interstitial H near the interface of amorphous Al2O3 on bixbyite In2O3(001), 1.2 Å into the amorphous Al2O3 from interface 1, bonded to 1 O at charge +1, bonded to 2 In at charge -1 by DFT-r2SCAN (remark: one site in one model; shallow levels aren't counted) => stable charge state across the band gap of bixbyite In2O3 1 e